* Sn₂P₂Se₆ [P2₁/c]: HSE06 hybrid DFT electronic permittivity 9.40, refractive index 3.07, birefringence 0.191, reflectance below the gap 0.258, electronic polarisability 45.5 Å³ per formula unit
* BaCuP2O7 [P-1]: r2SCAN and HSE06 electronic permittivity 2.87, ionic permittivity 5.41, refractive index 1.69, birefringence 0.112, reflectance below the gap 0.066, electronic polarisability 13.1 Å³ per formula unit
* SnGeO₃ [R3̄]: HSE06 hybrid DFT electronic permittivity 4.26, refractive index 2.06, birefringence 0.059, reflectance below the gap 0.120, electronic polarisability 9.07 Å³ per formula unit
* MgZrB₂O₆ [R3̄]: r2SCAN meta-GGA electronic permittivity 3.39, ionic permittivity 9.01, refractive index 1.84, birefringence 0.123, reflectance below the gap 0.088, electronic polarisability 10.5 Å³ per formula unit